Simulation summary

Compound  Symmetry  System  Theory  Remark  Surface energy [J/m^2]  lab value
(111) L12 Ag3Mg surface  Pm-3m  4.8 Å film  CHGNet 0.3.0 (machine-learned potential)  -  0.37  -
(11-20) InGaP2 surface  R-3m  7.5 Å film  PBEsol  -  0.64  -
(001) W2Mo5 surface  C2/m  5.2 Å film  r2SCAN  doubtful: it includes the strain energy of another functional's geometry  3.55  -
stishovite (SiO2)  -  (101) facet, 6.8 Å film  SevenNet-0 (machine-learned potential)  -  1.56  SiO2 (amorphous): mean surface energy = 0.26 J/m² (siloxane (Si-O-Si) surface)
(110) alpha-Ta surface  -  13.9 Å film  LDA (VWN)  doubtful: it includes the strain energy of another functional's geometry  2.66  Ta (Im-3m): mean surface energy = 2.5 J/m² (at the melting point)
In  I4/mmm  (001) surface, 11.4 Å film  PET-MAD-S 1.6 (machine-learned potential)  -  0.43  In (I4/mmm): mean surface energy = 0.63 J/m² (generally measured just below melting point)
hcp Ag  P63/mmc  (0001) surface, 11.8 Å film  LDA  -  1.16  Ag (Fm-3m): mean surface energy = 1.12 J/m² (at the melting point)
(11-20) CoPd surface  P-6m2  4.0 Å film  PBEsol  -  2.20  -
(111) body-centered cubic Au surface  -  3.7 Å film  EAM (force field)  doubtful  0.98  Au (fcc, Fm-3m): mean surface energy = 1.4 J/m²
(100) CsRbGa2S4 surface  C2  14.1 Å film  PBE  -  0.15  -
(100) RuPdNiSi6 surface  I4mm  5.9 Å film  PBEsol  doubtful: it includes the strain energy of another functional's geometry  1.48  -
In3PAsSb  Imm2  (010) surface, 6.5 Å film  PBEsol+D3(BJ)  doubtful: it includes the strain energy of another functional's geometry  0.82  -
rock-salt CaSe  Fm-3m  (001) surface, 14.7 Å film  SevenNet-0 (machine-learned potential)  -  0.32  -
(11-20) Ti3NbAl2C2 surface  P3m1  6.1 Å film  PET-OMat-S (machine-learned potential)  -  2.33  -
(10-10) VNbC2 surface  R-3m  5.3 Å film  PET-OMat-S (machine-learned potential)  -  2.88  -
Zr2Fe  I4/mcm  (101) surface, 4.2 Å film  LDA  doubtful: it includes the strain energy of another functional's geometry  1.99  -
Pb4SnS2Se3  R-3m  (11-20) surface, 8.6 Å film  PBE  -  0.23  -
(001) NaCl-type TlI surface  -  3.6 Å film  PBE  -  0.10  -
(10-10) Pb2CGe surface  P6_3mc  10.7 Å film  PBEsol  doubtful: it includes the strain energy of another functional's geometry  0.42  -
Cu2Sb-type MnAlGe  P4/nmm  (001) surface, 5.8 Å film  r2SCAN  doubtful: it includes the strain energy of another functional's geometry  1.19  -
(100) InGaS2 surface  Pmn2_1  5.7 Å film  rev-vdW-DF2  doubtful: it includes the strain energy of another functional's geometry  0.77  -
(010) Zn2SO surface  Cm  5.2 Å film  PBE  doubtful: it includes the strain energy of another functional's geometry  0.50  -
(11-20) InAlPSb surface  R3m  10.8 Å film  r2SCAN  -  0.65  -
(100) Sr2CuO3 surface  Immm  5.3 Å film  SevenNet-0 (machine-learned potential)  -  1.40  -
(11-20) InGaAsSb surface  P3m1  4.3 Å film  PBEsol  -  0.33  -
(010) marcasite-type RuSb2 surface  -  16.7 Å film  PET-MAD-S 1.6 (machine-learned potential)  -  1.26  -
(0001) Ru surface  -  12.7 Å film  PET-MAD-S 1.6 (machine-learned potential)  -  2.74  -
(11-20) RbTiPBr2 surface  P-6m2  6.3 Å film  PET-OMat-S (machine-learned potential)  -  0.07  -
Ga3Al2P4As  Cm  (010) surface, 3.9 Å film  r2SCAN  doubtful: it includes the strain energy of another functional's geometry  0.72  -
(10-11) rhombohedral Bi surface  R-3m  11.3 Å film  PET-OMat-S (machine-learned potential)  -  0.28  Bi (phase not stated): mean surface energy = 0.55 J/m² (523 K, approximate value)
(11-20) Mg2SSe surface  P3m1  8.3 Å film  PET-OMat-S (machine-learned potential)  -  0.44  -
(10-10) Mg2SnZn3S3Se3 surface  P31m  18.1 Å film  r²SCAN+D3(BJ)-ATM  doubtful: it includes the strain energy of another functional's geometry  0.37  -